GGA-PBEsol predicts that the Ni_i defect in anatase (TiO2) (in the lowest-energy configuration along its migration path) (remark: a rival form or path lies close; the supercell may bias an open shell's anisotropy; not checked against measurements) has a lowest principal value of the elastic dipole (positive if it expands the crystal) (charge +2, Fermi level at the valence band top) of 6.0 eV, a middle principal value of the elastic dipole (positive if it expands the crystal) (charge +2, Fermi level at the valence band top) of 10.9 eV and a highest principal value of the elastic dipole (positive if it expands the crystal) (charge +2, Fermi level at the valence band top) of 11.3 eV.
LAK on r2SCAN+rVV10 geometries predicts that γ-InSe (R3m) with Si on 3.12% of the In sites (5.3×10²⁰ cm⁻³) (bulk layered crystal, periodic array of neutral dopants, site beside 3 Se and 1 In (in its layer's upper half, along z), at the undoped r2SCAN+rVV10 lattice, site symmetry 3m, no spin-orbit coupling) (remark: the same calculation in HSE06 missed its lab check; another form is close in energy, and other methods may prefer it) has a calculated change in the band gap on doping (between the host-like band edges) of -0.055 eV.
r2SCAN+rVV10 with HSE06 band edges gives the N_Se defect in Ge4SeS3 (P-1, No. 2) (ordered compound, μ_i set to the pure elements) (remark: not checked against measurements) a formation energy with Fermi level in mid gap of 1.20 eV and a most stable charge with Fermi level in mid gap of -1 e.
r2SCAN with HSE06 band edges gives the Sr_Ga defect in AlGa3P4 (P-43m, No. 215) (ordered alloy) (remark: a charge may not be stable; this method missed its lab check) a highest stable charge of 1 e.
r²SCAN gives a Si_2O≡Si• defect near the interface of the La-doped HfO2/SiO2/Si(001) stack (0.5 Å into the Si from interface 1, the upper (001) face of Si against SiO2, total charge +1, reaction: Si-H → bare Si + H in a nearby bond) (remark: one path at one site in one model; the same calculation in HSE06 missed its lab check) a reverse barrier of 0.55 eV.
optB88-vdW//rev-vdW-DF2 gives the reaction Ru(chd)(CO)3* + O* → Ru(chd)(CO)2* + CO2* on Ru(10-15) precovered with 5.9 O per nm² (1.69 nm² cell, chd: 1,3-cyclohexadiene) (remark: the same calculation in rev-vdW-DF2 missed its lab check on clean surfaces' barriers; a ligand is bound by another atom than usual; the layer rearranges into a higher form than its reference, and a lower one may exist; an adsorbed state may be short-lived; the barrier may be far too high, as the path may not begin at the reactant's lowest pose; the search may have missed a lower arrangement of the layer) an activation barrier from the separately adsorbed reactants of 1.51 eV.
ωB97M-V//ωB97X-D3(BJ) gives gaseous TaO(OH)(OtBu)2 (name: bis(tert-butoxo)(hydroxo)oxotantalum) a change in the cation's energy on relaxing from the neutral's geometry of -0.78 eV.
PBEsol+SOC + Landauer transport gives the Σ13 (001) twist grain boundary in fcc Ir (remark: the same calculation in r2SCAN missed its lab check) a specific resistance of 0.635 fΩ m², a mean electron reflection probability of 55.0 % and a Landauer conductance per area of 0.8664 ×10¹⁵ S/m².
harmonic transition-state theory on RPBE//rev-vdW-DF2 gives the reaction SiH2Cl2* → SiH2Cl* + Cl* on Ni/Si-terminated NiSi(111) precovered with 1.9 dmap per nm² (1.54 nm² cell, dmap: 1-dimethylamino-2-propoxide) (remark: an adsorbed state may be short-lived; only a state on top of the layer, and a chemisorbed one may have been missed; the layer has a lower arrangement that the search missed; the barrier may be too high, as the path starts above the reactants' lowest state; only an estimate, as no saddle converged; the reactant is unbound in this method, so this means little) a log10 of the forward rate constant in s⁻¹ (200 °C) of -3.1, a log10 of the forward rate constant in s⁻¹ (300 °C) of -0.5 and a log10 of the forward rate constant in s⁻¹ (400 °C) of 1.3.
r2SCAN+rVV10//rev-vdW-DF2 gives the reaction HfH(cyclo[CCHCHCHCH])* → Hf(cyclo[CCHCHCHCH])* + H* on Hf/N-terminated HfN(100) (remark: the same calculation in rev-vdW-DF2 missed its lab check) an activation barrier from the adsorbed reactant of 1.39 eV.
PBEsol (partly with r2SCAN force constants) + T-matrix and Boltzmann transport gives the Co_i defect in 4H-SiC (4H, Q = +1, 2 unpaired e⁻, carrier–phonon scattering omitted, 1e20 cm⁻³ defects) (remark: the same calculation in r2SCAN missed its lab check on dopants that give free carriers; the defect's scattering is probably a little low; leaves out scattering by the defect's spin or reorientation) a mean phonon-defect scattering rate (2 THz) of 0.51 ns⁻¹, a mean phonon-defect scattering rate (3 THz) of 4.3 ns⁻¹, a mean phonon-defect scattering rate (4 THz) of 100 ns⁻¹, a mean phonon-defect scattering rate (6 THz) of 200 ns⁻¹, a mean phonon-defect scattering rate (8 THz) of 86 ns⁻¹ and a mean phonon-defect scattering rate (12 THz) of 110 ns⁻¹.
r2SCAN+rVV10 predicts that a short-circuited metal-ferroelectric-metal capacitor of P4mm KNbO3(001) with SrO-terminated SrNbO3(001) as the metal (17 cation planes thick, ending in NbO2, cubic perovskite SrNbO3 strained to fit the film, started as one domain, polarity named as it started, planes counted from the interface that the polarization points away from) (remark: not checked against measurements; the film split into two opposed domains, so its polarization and field are only means) has an out-of-plane polar cation-anion offset in cation plane 13 of -0.10 Å, an out-of-plane polar cation-anion offset in cation plane 14 of -0.09 Å, an out-of-plane polar cation-anion offset in cation plane 15 of -0.17 Å, an out-of-plane polar cation-anion offset in cation plane 16 of -0.20 Å and an out-of-plane polar cation-anion offset in cation plane 17 of -0.25 Å.
r2SCAN+rVV10 gives the reaction AsH2C(CH3)3(g) → AsHC(CH3)3* + H* (dissociative adsorption; AsHC(CH3)3 goes to the In atom and H to the P atom) at two top atoms that face each other across a trough (bare In and bare P) on bare (110) face of InP (in-plane supercell area of 1.47 nm²) (remark: this method missed its lab check on barriers) an activation barrier (from the adsorbed state) of 0.41 eV, a transition-state energy (relative to the separated reactants) of -0.60 eV and a reverse barrier of 0.24 eV.
optB88-vdW//rev-vdW-DF2 gives Ru/Si-terminated CsCl-type RuSi(110) precovered with 14.4 Si per nm², with C6H6 adsorbed (in-plane cell area 0.97 nm²) (remark: the same calculation in rev-vdW-DF2 missed its lab check on clean surfaces) an adsorption energy (negative if bound) of -0.64 eV.
GGA-PBEsol predicts that the band of the C-H stretch of CH3 bonded to three Mo (the 2nd highest in wavenumber of 3 such; one mode per cell) at the reacting site after the step InMe3 → InMe2* + Me* on bare Mo(110) (1.1 nm² cell) (remark: the product may have lower forms) has a mean length of the stretching bonds of 1.135 Å.
r2SCAN+rVV10 gives an N atom (in C6H18N3Sn; bonded to 2 C and Sn) of the adsorbed product of the step O-H* + Sn(NMe2)4 → O-Sn(NMe2)3* + HNMe2 on hydroxylated (-111) facet of m-HfO2 bearing 2.3 terminal and 2.3 bridging OH groups plus 2.3 adsorbed H2O per nm² (coverage 0.76 × 10¹⁴ cm⁻²) (remark: the product may have lower forms) a bond length N-C of 1.45 Å, a bond length N-Sn of 2.07 Å and a height above the adsorbate-free surface's top heavy atom of 2.5 Å.
RPBE on rescaled r2SCAN geometries predicts that the Cl_i defect in TaSi2 (P6222, No. 180) (in 1 bar HCl + 1 bar H2, provided no compound precipitates) (remark: not checked against measurements) has a log10 of the solubility in Cl atoms per host atom (100 °C) of -107.7, a log10 of the solubility in Cl atoms per host atom (400 °C) of -61.9 and a log10 of the solubility in Cl atoms per host atom (800 °C) of -40.6.
GGA-PBEsol predicts that carbon atoms inserted at random interstitial positions in CoSi (P213, No. 198) (concentration of 12.0 per 100 lattice sites, magnetic moments initialized parallel) (remark: the interstitials may not be on their most stable site; the lattice partly rebuilt itself on relaxing; a cell changed shape, which a film might not allow; not fully relaxed) has a typical distance from C to the nearest C of 2.76 Å, a typical distance from C to the nearest Co of 1.91 Å, a typical distance from C to the nearest Si of 1.89 Å, a typical distance from Co to the nearest Co of 2.59 Å, a typical distance from Co to the nearest Si of 2.27 Å and a typical distance from Si to the nearest Si of 2.62 Å.
GGA-PBEsol gives Ti substituting for Si at the (211) twin boundary in C11b MoSi2 (one segregated atom for every 0.85 nm² of boundary) (remark: not checked against measurements) a segregation energy from a substitutional site in bulk MoSi2 (negative if bound) (most stable site) of -2.13 eV.
HSE predicts that N_O near the SiO2/GaN polar-face interfaces (6.0 Å into amorphous SiO2 from interface 2 (N face, (000-1), of GaN), site bonded to 2 Si) (remark: one site in one model; a metastable level; includes a wider rearrangement of the stack; not converged with the cell's size; this method missed its lab check; includes rebonding) has a mass-weighted displacement ΔQ between the charge states (+2/+1) of 15.4 amu^½ Å.
r2SCAN-D4/SMD//B3LYP-D4 predicts that hydrolytic Si–O cleavage facilitated by aqueous F⁻ in a SiF3-OSi(OH)3 cluster representing SiO2 (associative pathway, 3 additional explicit waters, etchant concentration 1 mol/L) (remark: this method missed its lab check) has a Gibbs energy of the product complex relative to the separated reactants (25 °C) of -26.7 kJ/mol.
r²SCAN predicts that an O atom (of a hydroxyl; neighbours Ga at 1.82 Å (which has 4 O), Ga at 2.05 Å (6 O); H at 0.980 Å; 0.98 Å from the defect) at interstitial H (charge -1; as a hydroxyl; nearest metals Ga at 2.3 Å, Ga at 2.6 Å, In at 2.7 Å, Ga at 2.8 Å and Ga at 3.1 Å) in In-Ga-O in the amorphous phase (In:Ga at. ratio 1:5) (remark: such values missed their lab check; a learned potential made the glass; metals trap two of the electrons, and in HSE06 such forms are almost never as stable as charge +1) has a quadrupole coupling C_Q of ¹⁷O of 5.98 MHz and a field-gradient asymmetry η of 0.78.
r²SCAN gives an O atom (bonded to 1 In, 1 Ga and 1 Zn; 3.25 Å from the defect) at interstitial H (charge -1; as a hydroxyl; nearest metals Ga at 2.3 Å, Ga at 2.4 Å, In at 2.5 Å, Ga at 2.6 Å and In at 2.9 Å) in amorphous In-Ga-Zn oxide (In:Ga:Zn = 1:2:1) (remark: not checked against measurements; a learned potential made the glass; metals trap two of the electrons, and in HSE06 such forms are almost never as stable as charge +1; includes a lasting rearrangement of the glass; without the cell's charged background, about 0.2 eV higher per unit of positive charge; with the core hole its sign may differ) an initial-state O 1s binding-energy shift (relative to its element's mean in the defect-free film) of -0.17 eV and an initial-state O 1s binding-energy shift (relative to the same atom without the defect) of -0.30 eV.
DD-PBE0 on r2SCAN+rVV10 geometries gives CaTiO3 perovskite with 1 Ca→K and 1 Ti→Nb substitutions per 8 formula units (one SQS realization, zero-stress geometry, s.g. P1) (remark: not checked against measurements) a calculated band gap of 3.79 eV.